First-principles data

A defect pair of a vacant C site and Si-site P (Vac_C–P_Si) in 3C-silicon carbide (F-43m) (3C structure, defect charge +2, electron spin 1/2, nearly C3v-symmetric) was studied in HSE06, where its total carbon spin population equals 0.32 electrons, its total phosphorus spin population equals 0.34 electrons and its total silicon spin population equals 0.34 electrons.